Task: estimate the DSH result for KCaBi in P4/nmm.
Answer: calculated band gap 1.8 eV

Q: What does HSE06 hybrid DFT give for Bi3O4I in P4/mmm?
A: The calculated band gap is 2.1 eV.

Task: estimate the HISS result for Ca3Pd2 in Immm (remark: doubtful: it relaxed to a cell whose proportions differ from the given one's by over 8%).
Answer: calculated band gap 0.0 eV

Q: What does RS-DDH give for Tl2SiCl6 in Fm-3m?
A: The calculated band gap is 5.5 eV.

Task: estimate the r2SCAN meta-GGA result for Ni3O4 in Cmmm (remark: not the ground state; doubtful).
Answer: calculated band gap 0.0 eV

Q: What does HSE06+D3(BJ) give for HRhSe2 in Pmn2_1?
A: The calculated band gap is 0.7 eV.

Q: What does HSE06 hybrid DFT give for VTiCN in I41md?
A: The calculated band gap is 0.0 eV.

Task: estimate the r2SCAN meta-GGA result for Sn8AuAg in C222 (biaxially strained by -1% in the (100) plane).
Answer: calculated band gap 0.0 eV

Q: What does RS-DDH give for PbSnSr4O8 in C2/m (keeping the Sr4TiSnO8 lattice)?
A: The calculated band gap is 4.8 eV.

Q: What does HSE03 give for rock-salt titanium carbide in Fm-3m (+1.5% uniaxial strain parallel to [001])?
A: The calculated band gap is 0.0 eV.

Task: estimate the DFT-LDA result for ZnTe in F-43m (+0.8% uniaxial strain along [111]).
Answer: calculated band gap 1.3 eV
Experimentally, unstrained ZnTe (F-43m) has a band gap of 2.3 eV (300 K).

Q: What does r2SCAN meta-GGA give for RhCdF6 in R-3?
A: The calculated band gap is 0.4 eV.

Task: estimate the HSEsol result for Ca3BN3 in P4/mmm.
Answer: calculated band gap 1.3 eV

Task: estimate the HSEsol result for Ga3Ir2Ti3 in P-62m.
Answer: calculated band gap 0.0 eV

Q: What does r2SCAN meta-GGA give for SnHfO4 in Cmmm?
A: The calculated band gap is 3.1 eV.

Q: What does HSE12s give for Sn3S2Se4 in P-3m1 (+4.5% biaxial strain in the (0001) plane)?
A: The calculated band gap is 1.2 eV.

Q: What does MS-PBEl give for SrBa4Te5 in R-3m?
A: The calculated band gap is 2.1 eV.

Task: estimate the r2SCAN+D3(BJ) result for CuNaS in P6_3/mmc.
Answer: calculated band gap 0.9 eV

Q: What does HSE06 hybrid DFT give for SnAgNiPd in I-4m2?
A: The calculated band gap is 0.0 eV.

Q: What does r2SCAN meta-GGA give for AgLuS2 in C2?
A: The calculated band gap is 1.6 eV.

Task: estimate the HSEsol result for Ir3Sc in Pm-3m (keeping the TiIr3 lattice).
Answer: calculated band gap 0.0 eV

Q: What does GW (G0W0 from r2SCAN) give for Ca3N2 in P-3m1 (+2.4% biaxial strain in the (10-10) plane)?
A: The calculated band gap is 2.4 eV.
In experiments on unstrained Ca3N2 (α, anti-bixbyite, Ia-3), the band gap is 1.55 eV.

Q: What does HISS give for Ag4OBrI in I4mm (keeping the Na4OBrI lattice)?
A: The calculated band gap is 1.5 eV.

Q: What does MS-PBEl give for ZnCuBa2 in R3m (at p = 1.5 GPa)?
A: The calculated band gap is 0.0 eV.